{"compound": "Mo2S2Se4Ti", "space_group": "P3m1", "method": "r2SCAN+rVV10", "CIELAB lightness": 69, "redness (a*)": -4, "CIELAB yellow-blue coordinate b*": -2, "C*ab": 5}
{"compound": "Hf2Co3Si", "space_group": "P63/mmc", "method": "DFT (r2SCAN)", "CIELAB lightness": 79, "redness (a*)": 3, "CIELAB yellow-blue coordinate b*": 2, "C*ab": 3}
{"compound": "Pt2Zn", "space_group": "Pnma", "method": "DFT (r2SCAN)", "CIELAB lightness": 85, "redness (a*)": -1, "CIELAB yellow-blue coordinate b*": 5, "C*ab": 5}
{"compound": "Co4Ge4Sn2Y", "space_group": "I-42m", "method": "DFT (r2SCAN)", "CIELAB lightness": 78, "redness (a*)": -1, "CIELAB yellow-blue coordinate b*": 2, "C*ab": 2}
{"compound": "Ge2MgY2", "space_group": "P4/mbm", "method": "DFT (r2SCAN)", "CIELAB lightness": 75, "redness (a*)": -2, "CIELAB yellow-blue coordinate b*": 1, "C*ab": 2}
{"compound": "Al2ScY2", "space_group": "Immm", "method": "DFT (r2SCAN)", "CIELAB lightness": 76, "redness (a*)": 4, "CIELAB yellow-blue coordinate b*": 9, "C*ab": 10}
{"compound": "Mo3W", "space_group": "Cmmm", "method": "DFT (r2SCAN)", "CIELAB lightness": 81, "redness (a*)": 1, "CIELAB yellow-blue coordinate b*": -1, "C*ab": 1}
{"compound": "CCrGaY2", "space_group": "P4/mmm", "method": "DFT (r2SCAN)", "CIELAB lightness": 75, "redness (a*)": -1, "CIELAB yellow-blue coordinate b*": 2, "C*ab": 2}
{"compound": "Mo5NiTi6", "space_group": "Cmmm", "method": "DFT (r2SCAN)", "CIELAB lightness": 79, "redness (a*)": 3, "CIELAB yellow-blue coordinate b*": 0.00, "C*ab": 3}
{"compound": "BaGe4Pt4", "space_group": "I4/m", "method": "DFT (r2SCAN)", "CIELAB lightness": 76, "redness (a*)": -3, "CIELAB yellow-blue coordinate b*": -1, "C*ab": 3}
{"compound": "Ge2IrPtSr", "space_group": "P4/nmm", "method": "DFT (r2SCAN)", "CIELAB lightness": 80, "redness (a*)": -6, "CIELAB yellow-blue coordinate b*": 12, "C*ab": 14}
{"compound": "GaGe3Ni4", "space_group": "Cm", "method": "DFT (r2SCAN)", "CIELAB lightness": 77, "redness (a*)": 1, "CIELAB yellow-blue coordinate b*": 7, "C*ab": 7}
{"compound": "HfRu2Zn", "space_group": "P4/mmm", "method": "DFT (r2SCAN)", "CIELAB lightness": 66, "redness (a*)": 4, "CIELAB yellow-blue coordinate b*": -10, "C*ab": 11}
{"compound": "MgNd2Ni2", "space_group": "P4/mbm", "method": "DFT (r2SCAN)", "CIELAB lightness": 82, "redness (a*)": 0.00, "CIELAB yellow-blue coordinate b*": 0.00, "C*ab": 0.00}
{"compound": "IrMgNbRh", "space_group": "F-43m", "method": "DFT (r2SCAN)", "CIELAB lightness": 74, "redness (a*)": 6, "CIELAB yellow-blue coordinate b*": -6, "C*ab": 9}
{"compound": "GaPd2Pt", "space_group": "P4/mmm", "method": "DFT (r2SCAN)", "CIELAB lightness": 84, "redness (a*)": -2, "CIELAB yellow-blue coordinate b*": 3, "C*ab": 4}
{"compound": "WMo", "space_group": "Cmmm", "method": "DFT (r2SCAN)", "CIELAB lightness": 81, "redness (a*)": 0.00, "CIELAB yellow-blue coordinate b*": 2, "C*ab": 2}
{"compound": "AuMgSc2", "space_group": "P4/mmm", "method": "DFT (r2SCAN)", "CIELAB lightness": 77, "redness (a*)": -2, "CIELAB yellow-blue coordinate b*": 8, "C*ab": 9}
{"compound": "Y6SbTe2Se3", "space_group": "C2/m", "method": "r2SCAN+rVV10", "CIELAB lightness": 58, "redness (a*)": 10, "CIELAB yellow-blue coordinate b*": 6, "C*ab": 12}
{"compound": "Au3Sb2Sn", "space_group": "I4/mmm", "method": "DFT (r2SCAN)", "CIELAB lightness": 92, "redness (a*)": 0.00, "CIELAB yellow-blue coordinate b*": 0.00, "C*ab": 0.00}
{"compound": "YPt4ZnAl2", "space_group": "R-3m", "method": "DFT (r2SCAN)", "CIELAB lightness": 85, "redness (a*)": -3, "CIELAB yellow-blue coordinate b*": 8, "C*ab": 9}
{"compound": "InSi2Sr2", "space_group": "Cmmm", "method": "DFT (r2SCAN)", "CIELAB lightness": 68, "redness (a*)": 8, "CIELAB yellow-blue coordinate b*": -5, "C*ab": 9}
{"compound": "GeMn6V", "space_group": "P4/mmm", "method": "DFT (r2SCAN)", "CIELAB lightness": 72, "redness (a*)": 4, "CIELAB yellow-blue coordinate b*": 1, "C*ab": 4}
{"compound": "Cu2Hf3Rh", "space_group": "Cmmm", "method": "DFT (r2SCAN)", "CIELAB lightness": 78, "redness (a*)": 1, "CIELAB yellow-blue coordinate b*": 16, "C*ab": 16}
{"compound": "Y5NiZn4", "space_group": "P4/mmm", "method": "DFT (r2SCAN)", "CIELAB lightness": 74, "redness (a*)": -1, "CIELAB yellow-blue coordinate b*": 1, "C*ab": 1}
{"compound": "DyNiC2", "space_group": "Amm2", "method": "DFT (r2SCAN)", "CIELAB lightness": 69, "redness (a*)": 3, "CIELAB yellow-blue coordinate b*": 8, "C*ab": 9}
{"compound": "La2AgAuGe2", "space_group": "P-6m2", "method": "DFT (r2SCAN)", "CIELAB lightness": 72, "redness (a*)": 1, "CIELAB yellow-blue coordinate b*": 0.00, "C*ab": 1}
{"compound": "B2Nb5Sn", "space_group": "I4/mcm", "method": "DFT (r2SCAN)", "CIELAB lightness": 77, "redness (a*)": 2, "CIELAB yellow-blue coordinate b*": 4, "C*ab": 4}
{"compound": "Au3InZr4", "space_group": "P4/mmm", "method": "DFT (r2SCAN)", "CIELAB lightness": 72, "redness (a*)": 2, "CIELAB yellow-blue coordinate b*": 0.00, "C*ab": 2}
{"compound": "Sn3TeZr5", "space_group": "P63/mcm", "method": "DFT (r2SCAN)", "CIELAB lightness": 72, "redness (a*)": 5, "CIELAB yellow-blue coordinate b*": -1, "C*ab": 5}
{"compound": "Ga2La8Pt", "space_group": "C2/m", "method": "DFT (r2SCAN)", "CIELAB lightness": 84, "redness (a*)": -1, "CIELAB yellow-blue coordinate b*": 1, "C*ab": 1}
{"compound": "Ca3Sc2TaN6", "space_group": "C2/m", "method": "DFT (r2SCAN)", "CIELAB lightness": 59, "redness (a*)": -1, "CIELAB yellow-blue coordinate b*": -3, "C*ab": 3}